Computed values

| Compound | Symmetry | System | Functional | Remark | Result |
|---|---|---|---|---|---|
| wurtzite GaN | P63mc | interstitial Ta, net spin 0 μB at charge +3 and 1 μB at charge +2 | DD-r²SCAN | the same atoms are lower as another defect; such barriers missed their lab check, and real ones can be far lower | Marcus capture barrier (electron capture at charge +3) 0.15 eV |
| diamond-cubic germanium | Fd-3m | pair made of a substitutional gallium atom and a substitutional carbon atom, at the measured lattice, charge -1, C3v symmetry, local vibrational mode: the 2nd highest of 2 | DFT-r2SCAN | - | harmonic wavenumber 520 cm-1; harmonic wavenumber (64-site cell, one k-point) 528 cm-1; harmonic wavenumber (¹³C in place of ¹²C at the defect's C) 501 cm-1 |
| clean β-Mo2N-structure W2N(001), tetragonal phase | - | ordered monolayer of the thiol C4H10S (R-SH → RS* + ½ H2, R = butyl) | r²SCAN+rVV10 on rev-vdW-DF2 geometries | not checked against measurements; the uncoated surface has a lower, rebuilt form; a small difference, which magnifies errors | reaction energy per added molecule (on going from 3.64 to 5.46 per nm², negative if favourable) -2.7 eV |
| ferroelectric orthorhombic hafnium(IV) oxide | - | pair made of the hydrogen interstitial and carbon on the oxygen site, charge +3, at a 3-fold site of O, C1 symmetry, local vibrational mode: the 4th highest of 5, mainly a stretch of O-C | DFT-r2SCAN | its lab check passed, but had no case like this | harmonic wavenumber 966 cm-1; harmonic wavenumber (¹³C in place of ¹²C at the defect's C) 943 cm-1; harmonic wavenumber (¹⁸O in place of ¹⁶O at an O 1.44 Å from the defect's C) 951 cm-1 |
| niobium trialuminide | I4/mmm | D022 lattice held at a constant hydrostatic tension of 2 GPa and strained in tension along [001], other stresses relaxed, stress and strain counted from the hydrostatically loaded state | DFT-r2SCAN | - | transverse strain (perpendicular to the load and to [100], at 1% tensile strain) -0.1 %; transverse strain (perpendicular to the load and to [100], at 2.5% tensile strain) -0.3 %; transverse strain (perpendicular to the load and to [100], at 5% tensile strain) -0.5 %; transverse strain (perpendicular to the load and to [100], at 7.5% tensile strain) -0.7 %; transverse strain (perpendicular to the load and to [100], at 10% tensile strain) -0.8 %; transverse strain (perpendicular to the load and to [100], at 12.5% tensile strain) -0.9 % |
| HfO2 + 12.5 at.% Ti (cation basis), orthorhombic Pbca, antipolar | - | coherent with the (001) plane of the polar phase at -2% biaxial strain, in its own most stable orientation, one SQS supercell (Hf28Ti4O64) | DFT-PBEsol | not checked against measurements | energy relative to the polar Pca21 film -36.9 meV per formula unit |
| ruthenium (0001) bearing a complete H adlayer in the fcc positions | - | N atom (in a molecule with no bond to the surface; bonded to 2 C and Hf; one of 3 alike) of intact adsorbed HfCp(NMe2)3, coverage 0.99 × 10¹⁴ cm⁻² | r²SCAN on r²SCAN+rVV10 geometries | at best metastable, as a reacted form is lower | Bader charge of N (ground state) -1.28 e; Bader charge of N (with the core hole, counting its charge) -1.19 e; adsorbate's gain of Bader electrons with the core hole (which overstates the charge transfer) 0.30; range of the initial-state N 1s shifts over the like atoms (highest less lowest) 0.27 eV |
| 4H-carborundum | - | pair made of germanium on the silicon site and fluorine on the carbon site, 4H polytype, charge 0, spin 1/2, on the hexagonal site of Si and the quasi-cubic site of C, about C1 symmetry, nucleus: C with 4 Si at 1.87 to 1.90 Å, 4.41 Å from the atom with the most spin | DFT-HSE06 | - | isotropic ¹³C hyperfine coupling a 30.3 MHz; axial ¹³C hyperfine coupling b (A∥ = a + 2b) 1.56 MHz; net spin on the atom (in its Voronoi cell) 0.018 electrons; net s spin on the atom (in its PAW sphere) 0.004 electrons; net p spin on the atom (in its PAW sphere) 0.008 electrons |
| the aqueous cleavage of the Ge-Si bond of GeH(OH)2-SiH3 (a cluster model of SiGe) by HF2⁻ with NH4⁺ | - | 3 further explicit waters, etchant at 1 mol/L, its parts already together, associative path | r²SCAN-D4/SMD//B3LYP-D4 | this method missed its lab check; the change with temperature is unreliable; ωB97M-V's barriers for Ge and SiGe are far above those from measured etch rates | log10 of the Eyring rate per bond in s⁻¹ (80 °C, 1 mol/L of preassociated etchant) -9.8 |
| amorphous oxide with a metal composition of In:Ga:Zn = 3:1:1 | - | O atom (bonded to 2 In and 1 Ga at 1.85 to 2.19 Å), undefected host, quenched structure no. 5 | r²SCAN with semicore states | such values missed their lab check; a learned potential made the glass | quadrupole coupling C_Q of ¹⁷O 5.27 MHz |
| B at the Σ27 (115)[1-10] symmetric tilt grain boundary in fcc Cu | - | 1.0 solute atoms per nm² | DFT-r2SCAN | this method missed its lab check; may depend on the cell's size | segregation energy from its most stable site in bulk Cu (negative if bound) (most stable site) -1.01 eV |
| hydroxylated (101) face of α-cristobalite (SiO2) bearing 4.9 Q³ silanols per nm² | - | etch step (*CH2)2(*O)SiF + HF(g) + NH3(g) → (*CH2)2SiF2 + *OH + NH3(g) (HF breaking the Si-O back bond, with NH3 as the proton's relay; CH2 in place of two of the site's O neighbours), lateral cell size: 1.63 nm² | HSE06-D3(BJ)//r²SCAN+rVV10 with a ωB97M-V cluster correction | not checked against measurements | co-adsorption energy of both molecules before reaction (negative if bound) -1.40 eV; reaction energy (from the separated reactants to the separated products) 0.02 eV; reaction energy (from the separated reactants to the adsorbed products, before desorption) -0.40 eV |
| platinum dialuminide | Fm-3m | sodium on the platinum site | DFT-r2SCAN | - | Bader charge of Na 0.77 e; magnetic moment of Na 0 μB; relaxation volume 8.0 Å³; shortest Na-Al distance 2.87 Å; shortest Na-Pt distance 2.95 Å |
| gallium(III) antimonide | F-43m | under uniaxial tension along [100], all other stress components relaxed | RPBE | - | true tensile stress (at 30% tensile strain) 10.0 GPa; true tensile stress (at 32.5% tensile strain) 9.37 GPa |
| one F atom on free-standing pristine graphene | - | where it lands | rev-vdW-DF2 on r²SCAN+rVV10 geometries | the spin state depends on the k-mesh | net spin moment 0.00 μB |
| aqueous hydrolysis of the Si–O bond in the Hf silicate model cluster Si(OH)3-OHf(OH)3 with the assistance of H3PO4 | - | 3 additional explicit water molecules, 1 M etchant, associative mechanism | LC-ωPBE-D3(BJ)/SMD//B3LYP-D4 | this method missed its lab check; in ωB97M-V/SMD it lies below a neighboring minimum, so is no barrier from that side; includes the metal's uptake of water; the metal may hold too few waters; forms with a further bridge, which can be much lower, were left out | Gibbs energy of the first transition state relative to the separated reactants (Si-O forms and 2 H transfers, 25 °C) -6.0 kJ/mol; Gibbs energy of the second transition state relative to the separated reactants (Si-O breaks, 25 °C) -1.2 kJ/mol |